beta-quartz SiO2, +1.5% uniaxial strain along [1-100] | PBE+D3(BJ) (remark: doubtful) | orientationally averaged effective hole mass (harmonic average) 2.480 m_0
monoclinic Mo2S2SeTe (Pm) | PBE+D3(BJ) | orientationally averaged effective hole mass (harmonic average) 3.111 m_0